Calculated properties

Task: estimate the LAK on r2SCAN geometries result for an O atom (bonded to 2 Ga and 1 Zn; 2.28 Å from the defect) at an O vacancy (charge +2; the missing O was bonded to 1 In, 1 Ga and 1 Zn; nearest metals Ga at 1.7 Å, Zn at 2.4 Å, In at 2.9 Å, Zn at 3.1 Å and In at 3.6 Å) in a-InGaZnO4 (cooling rate 270 K/ps) (remark: such values missed their lab check; a learned potential made the glass; the structure isn't a minimum in HSE06).
Answer: ¹⁷O C_Q -6.01 MHz